1. Ni3InSnS2 [R-3m]: DFT-r2SCAN E_form -0.42 eV per atom